Computed values

Cu$_{2}$GaBSe$_{4}$ in No. 82, temperature: 300 by Boltzmann equation in r2SCAN => r2SCAN direction-averaged lattice thermal conductivity κ$_{L}$ at room temperature 5.5 W/(m·K), lattice thermal conductivity along the least conductive direction at room temperature (BTE, r2SCAN) 5.25 W/(m·K), anisotropy factor κ$_{lat}$(max)/κ$_{lat}$(min) at room temperature from the BTE with the r2SCAN meta-GGA 1.13, mean relative phonon linewidth at room temperature (BTE, r2SCAN) 1.87 %, off-diagonal share of the lattice thermal conductivity at room temperature from r2SCAN Boltzmann transport 2.34 %
tetragonal Li2ZnGeS4 in I-4, no. 82, temperature: 300 by Boltzmann equation in r2SCAN => r2SCAN direction-averaged lattice thermal conductivity κ$_{L}$ at room temperature 10.2 W/(m·K), lattice thermal conductivity along the least conductive direction at room temperature (BTE, r2SCAN) 8.96 W/(m·K), anisotropy factor κ$_{lat}$(max)/κ$_{lat}$(min) at room temperature from the BTE with the r2SCAN meta-GGA 1.43, mean relative phonon linewidth at room temperature (BTE, r2SCAN) 1.24 %, off-diagonal share of the lattice thermal conductivity at room temperature from r2SCAN Boltzmann transport 1.03 %
trigonal yttrium oxyfluoride, temperature: 300 by Boltzmann equation in r2SCAN => r2SCAN direction-averaged lattice thermal conductivity κ$_{L}$ at room temperature 7.6 W/(m·K), lattice thermal conductivity along the least conductive direction at room temperature (BTE, r2SCAN) 5.84 W/(m·K), anisotropy factor κ$_{lat}$(max)/κ$_{lat}$(min) at room temperature from the BTE with the r2SCAN meta-GGA 1.44, mean relative phonon linewidth at room temperature (BTE, r2SCAN) 2.60 %, off-diagonal share of the lattice thermal conductivity at room temperature from r2SCAN Boltzmann transport 5.00 %
K2YScO4 in R-3m, temperature: 300 by Boltzmann equation in r2SCAN => r2SCAN direction-averaged lattice thermal conductivity κ$_{L}$ at room temperature 5.9 W/(m·K), lattice thermal conductivity along the least conductive direction at room temperature (BTE, r2SCAN) 3.19 W/(m·K), anisotropy factor κ$_{lat}$(max)/κ$_{lat}$(min) at room temperature from the BTE with the r2SCAN meta-GGA 2.29, mean relative phonon linewidth at room temperature (BTE, r2SCAN) 3.36 %, off-diagonal share of the lattice thermal conductivity at room temperature from r2SCAN Boltzmann transport 5.66 %
Mg$_{2}$SnAs$_{2}$Se in No. 119, temperature: 300 by Boltzmann equation in r2SCAN => r2SCAN direction-averaged lattice thermal conductivity κ$_{L}$ at room temperature 14.6 W/(m·K), lattice thermal conductivity along the least conductive direction at room temperature (BTE, r2SCAN) 9.17 W/(m·K), anisotropy factor κ$_{lat}$(max)/κ$_{lat}$(min) at room temperature from the BTE with the r2SCAN meta-GGA 1.88, mean relative phonon linewidth at room temperature (BTE, r2SCAN) 0.69 %, off-diagonal share of the lattice thermal conductivity at room temperature from r2SCAN Boltzmann transport 0.44 %
PbPt$_{2}$GaAl$_{3}$O$_{11}$ in No. 186, temperature: 300 by Boltzmann equation in r2SCAN => r2SCAN direction-averaged lattice thermal conductivity κ$_{L}$ at room temperature 4.9 W/(m·K), lattice thermal conductivity along the least conductive direction at room temperature (BTE, r2SCAN) 4.51 W/(m·K), anisotropy factor κ$_{lat}$(max)/κ$_{lat}$(min) at room temperature from the BTE with the r2SCAN meta-GGA 1.13, mean fractional phonon linewidth ⟨Γ/ω⟩ at room temperature from r²SCAN 1.2 %, off-diagonal share of the lattice thermal conductivity at room temperature from r2SCAN Boltzmann transport 8.89 %
CeHf$_{7}$O$_{16}$ in No. 5, temperature: 300 by Boltzmann equation in r2SCAN => r2SCAN direction-averaged lattice thermal conductivity κ$_{L}$ at room temperature 6.2 W/(m·K), lattice thermal conductivity along the least conductive direction at room temperature (BTE, r2SCAN) 4.34 W/(m·K), anisotropy factor κ$_{lat}$(max)/κ$_{lat}$(min) at room temperature from the BTE with the r2SCAN meta-GGA 1.67, mean relative phonon linewidth at room temperature (BTE, r2SCAN) 1.75 %, off-diagonal share of the lattice thermal conductivity at room temperature from r2SCAN Boltzmann transport 8.89 %
La$_{2}$O$_{2}$Te (lanthanum oxytelluride) in No. 164, temperature: 300 by Boltzmann equation in r2SCAN => r2SCAN direction-averaged lattice thermal conductivity κ$_{L}$ at room temperature 8 W/(m·K), lattice thermal conductivity along the least conductive direction at room temperature (BTE, r2SCAN) 7.44 W/(m·K), anisotropy factor κ$_{lat}$(max)/κ$_{lat}$(min) at room temperature from the BTE with the r2SCAN meta-GGA 1.21, mean relative phonon linewidth at room temperature (BTE, r2SCAN) 2.20 %, off-diagonal share of the lattice thermal conductivity at room temperature from r2SCAN Boltzmann transport 2.00 %
ZnBeTe$_{2}$ in No. 115, temperature: 300 by Boltzmann equation in r2SCAN => r2SCAN direction-averaged lattice thermal conductivity κ$_{L}$ at room temperature 20.1 W/(m·K), lattice thermal conductivity along the least conductive direction at room temperature (BTE, r2SCAN) 17.71 W/(m·K), anisotropy factor κ$_{lat}$(max)/κ$_{lat}$(min) at room temperature from the BTE with the r2SCAN meta-GGA 1.20, mean relative phonon linewidth at room temperature (BTE, r2SCAN) 0.50 %, off-diagonal share of the lattice thermal conductivity at room temperature from r2SCAN Boltzmann transport 0.00 %
BeSiB2N4 in I-4, temperature: 300 by Boltzmann equation in r2SCAN => r2SCAN direction-averaged lattice thermal conductivity κ$_{L}$ at room temperature 254.7 W/(m·K), lattice thermal conductivity along the least conductive direction at room temperature (BTE, r2SCAN) 241.58 W/(m·K), anisotropy factor κ$_{lat}$(max)/κ$_{lat}$(min) at room temperature from the BTE with the r2SCAN meta-GGA 1.08, mean relative phonon linewidth at room temperature (BTE, r2SCAN) 0.10 %, off-diagonal share of the lattice thermal conductivity at room temperature from r2SCAN Boltzmann transport 0.05 %
chalcopyrite CuBSe$_{2}$ in No. 122, temperature: 300 by Boltzmann equation in r2SCAN => r2SCAN direction-averaged lattice thermal conductivity κ$_{L}$ at room temperature 7.3 W/(m·K), lattice thermal conductivity along the least conductive direction at room temperature (BTE, r2SCAN) 6.95 W/(m·K), anisotropy factor κ$_{lat}$(max)/κ$_{lat}$(min) at room temperature from the BTE with the r2SCAN meta-GGA 1.15, mean relative phonon linewidth at room temperature (BTE, r2SCAN) 1.38 %, off-diagonal share of the lattice thermal conductivity at room temperature from r2SCAN Boltzmann transport 2.64 %
ZnGeO$_{3}$ (zinc metagermanate) in No. 29, temperature: 300 by Boltzmann equation in r2SCAN => r2SCAN direction-averaged lattice thermal conductivity κ$_{L}$ at room temperature 5.35 W/(m·K), lattice thermal conductivity along the least conductive direction at room temperature (BTE, r2SCAN) 5.30 W/(m·K), anisotropy factor κ$_{lat}$(max)/κ$_{lat}$(min) at room temperature from the BTE with the r2SCAN meta-GGA 1.03, mean fractional phonon linewidth ⟨Γ/ω⟩ at room temperature from r²SCAN 2.6 %, off-diagonal share of the lattice thermal conductivity at room temperature from r2SCAN Boltzmann transport 19.03 %
ordered Ga$_{0.2}$Al$_{0.8}$As in No. 36, temperature: 300 by Boltzmann equation in r2SCAN => r2SCAN direction-averaged lattice thermal conductivity κ$_{L}$ at room temperature 37.6 W/(m·K), lattice thermal conductivity along the least conductive direction at room temperature (BTE, r2SCAN) 31.72 W/(m·K), anisotropy factor κ$_{lat}$(max)/κ$_{lat}$(min) at room temperature from the BTE with the r2SCAN meta-GGA 1.32, mean relative phonon linewidth at room temperature (BTE, r2SCAN) 0.33 %, off-diagonal share of the lattice thermal conductivity at room temperature from r2SCAN Boltzmann transport 0.63 %
Ba$_{3}$SiTe$_{4}$Br$_{2}$ in No. 36, temperature: 300 by Boltzmann equation in r2SCAN => r2SCAN direction-averaged lattice thermal conductivity κ$_{L}$ at room temperature 0.70 W/(m·K), lattice thermal conductivity along the least conductive direction at room temperature (BTE, r2SCAN) 0.56 W/(m·K), anisotropy factor κ$_{lat}$(max)/κ$_{lat}$(min) at room temperature from the BTE with the r2SCAN meta-GGA 1.65, mean relative phonon linewidth at room temperature (BTE, r2SCAN) 2.56 %, off-diagonal share of the lattice thermal conductivity at room temperature from r2SCAN Boltzmann transport 20.10 %
Mg$_{2}$GaSbN$_{4}$ in No. 121, temperature: 300 by Boltzmann equation in r2SCAN => r2SCAN direction-averaged lattice thermal conductivity κ$_{L}$ at room temperature 74.8 W/(m·K), lattice thermal conductivity along the least conductive direction at room temperature (BTE, r2SCAN) 66.96 W/(m·K), anisotropy factor κ$_{lat}$(max)/κ$_{lat}$(min) at room temperature from the BTE with the r2SCAN meta-GGA 1.18, mean relative phonon linewidth at room temperature (BTE, r2SCAN) 0.40 %, off-diagonal share of the lattice thermal conductivity at room temperature from r2SCAN Boltzmann transport 0.25 %
PtSnS in No. 29, temperature: 300 by Boltzmann equation in r2SCAN => r2SCAN direction-averaged lattice thermal conductivity κ$_{L}$ at room temperature 13.33 W/(m·K), lattice thermal conductivity along the least conductive direction at room temperature (BTE, r2SCAN) 11.50 W/(m·K), anisotropy factor κ$_{lat}$(max)/κ$_{lat}$(min) at room temperature from the BTE with the r2SCAN meta-GGA 1.31, mean fractional phonon linewidth ⟨Γ/ω⟩ at room temperature from r²SCAN 0.3 %, off-diagonal share of the lattice thermal conductivity at room temperature from r2SCAN Boltzmann transport 0.37 %
Zn$_{4}$W$_{4}$Mo$_{3}$N$_{14}$ in No. 187, temperature: 300 by Boltzmann equation in r2SCAN => r2SCAN direction-averaged lattice thermal conductivity κ$_{L}$ at room temperature 17.3 W/(m·K), mean relative phonon linewidth at room temperature (BTE, r2SCAN) 0.96 %, off-diagonal share of the lattice thermal conductivity at room temperature from r2SCAN Boltzmann transport 2.18 %
LaNdRhIrO$_{6}$ in No. 8, temperature: 300 by Boltzmann equation in r2SCAN => r2SCAN direction-averaged lattice thermal conductivity κ$_{L}$ at room temperature 18.4 W/(m·K), lattice thermal conductivity along the least conductive direction at room temperature (BTE, r2SCAN) 13.08 W/(m·K), anisotropy factor κ$_{lat}$(max)/κ$_{lat}$(min) at room temperature from the BTE with the r2SCAN meta-GGA 2.08, mean relative phonon linewidth at room temperature (BTE, r2SCAN) 0.97 %, off-diagonal share of the lattice thermal conductivity at room temperature from r2SCAN Boltzmann transport 1.27 %
Li2WSiN4 in I-4, temperature: 300 by Boltzmann equation in r2SCAN => r2SCAN direction-averaged lattice thermal conductivity κ$_{L}$ at room temperature 15.2 W/(m·K), lattice thermal conductivity along the least conductive direction at room temperature (BTE, r2SCAN) 13.00 W/(m·K), anisotropy factor κ$_{lat}$(max)/κ$_{lat}$(min) at room temperature from the BTE with the r2SCAN meta-GGA 1.52, mean relative phonon linewidth at room temperature (BTE, r2SCAN) 1.01 %, off-diagonal share of the lattice thermal conductivity at room temperature from r2SCAN Boltzmann transport 1.13 %
CsSrSbO3 in P213, temperature: 300 by Boltzmann equation in r2SCAN => r2SCAN direction-averaged lattice thermal conductivity κ$_{L}$ at room temperature 0.50 W/(m·K), lattice thermal conductivity along the least conductive direction at room temperature (BTE, r2SCAN) 0.50 W/(m·K), anisotropy factor κ$_{lat}$(max)/κ$_{lat}$(min) at room temperature from the BTE with the r2SCAN meta-GGA 1.00, mean relative phonon linewidth at room temperature (BTE, r2SCAN) 6.85 %, off-diagonal share of the lattice thermal conductivity at room temperature from r2SCAN Boltzmann transport 41.17 %
ReAlGe in No. 107, temperature: 300 by Boltzmann equation in r2SCAN => r2SCAN direction-averaged lattice thermal conductivity κ$_{L}$ at room temperature 20.8 W/(m·K), lattice thermal conductivity along the least conductive direction at room temperature (BTE, r2SCAN) 18.18 W/(m·K), anisotropy factor κ$_{lat}$(max)/κ$_{lat}$(min) at room temperature from the BTE with the r2SCAN meta-GGA 1.22, mean relative phonon linewidth at room temperature (BTE, r2SCAN) 0.58 %, off-diagonal share of the lattice thermal conductivity at room temperature from r2SCAN Boltzmann transport 0.21 %
ZrWRe$_{2}$N$_{6}$ in No. 63, temperature: 300 by Boltzmann equation in r2SCAN => r2SCAN direction-averaged lattice thermal conductivity κ$_{L}$ at room temperature 30.9 W/(m·K), lattice thermal conductivity along the least conductive direction at room temperature (BTE, r2SCAN) 10.46 W/(m·K), anisotropy factor κ$_{lat}$(max)/κ$_{lat}$(min) at room temperature from the BTE with the r2SCAN meta-GGA 4.09, mean relative phonon linewidth at room temperature (BTE, r2SCAN) 0.37 %, off-diagonal share of the lattice thermal conductivity at room temperature from r2SCAN Boltzmann transport 0.57 %
Mg$_{2}$Pt$_{3}$O$_{8}$ in No. 186, temperature: 300 by Boltzmann equation in r2SCAN => r2SCAN direction-averaged lattice thermal conductivity κ$_{L}$ at room temperature 18.3 W/(m·K), lattice thermal conductivity along the least conductive direction at room temperature (BTE, r2SCAN) 7.32 W/(m·K), anisotropy factor κ$_{lat}$(max)/κ$_{lat}$(min) at room temperature from the BTE with the r2SCAN meta-GGA 3.25, mean relative phonon linewidth at room temperature (BTE, r2SCAN) 0.92 %, off-diagonal share of the lattice thermal conductivity at room temperature from r2SCAN Boltzmann transport 1.76 %
BaThFe$_{6}$Ir$_{2}$Sb$_{24}$ in No. 148, temperature: 300 by Boltzmann equation in r2SCAN => r2SCAN direction-averaged lattice thermal conductivity κ$_{L}$ at room temperature 2.28 W/(m·K), lattice thermal conductivity along the least conductive direction at room temperature (BTE, r2SCAN) 2.28 W/(m·K), anisotropy factor κ$_{lat}$(max)/κ$_{lat}$(min) at room temperature from the BTE with the r2SCAN meta-GGA 1.00, mean relative phonon linewidth at room temperature (BTE, r2SCAN) 0.90 %, off-diagonal share of the lattice thermal conductivity at room temperature from r2SCAN Boltzmann transport 11.00 %